Simulation summary

At the RPBE-D3//r2SCAN+rVV10 level, BF$_{3}$ on aminated m-HfO$_{2}$(001) (3.8 bridging NH$_{2}$ and 3.8 bridging OH per nm²) (undissociated, 0.95 molecules/nm²) (remark: not checked against measurements; the surface is metastable, as it has a lower form) shows an adsorption energy (negative if bound) of -1.14 eV.
At the harmonic transition-state theory on r2SCAN+rVV10//rev-vdW-DF2 level, Co(N,N,N',N'-tetramethylethylenediamine)Cl$_{2}$* + SiI$_{3}$* → Co(N,N,N',N'-tetramethylethylenediamine)Cl* + SiClI$_{3}$* on Co/Si-terminated CoSi$_{2}$(110) (tmeda: tetramethylethylenediamine) (remark: the same calculation in rev-vdW-DF2 missed its lab check on barriers; close to its periodic image, so may depend on the cell's size; only an estimate, as no saddle converged) shows a log10 of the forward rate constant in s⁻¹ (200 °C, per site at unit coverages) of 7.0, a log10 of the forward rate constant in s⁻¹ (300 °C, per site at unit coverages) of 8.2, a log10 of the forward rate constant in s⁻¹ (400 °C, per site at unit coverages) of 9.0 and a log10 of the backward rate constant in s⁻¹ (300 °C, per site at unit coverages) of 13.1.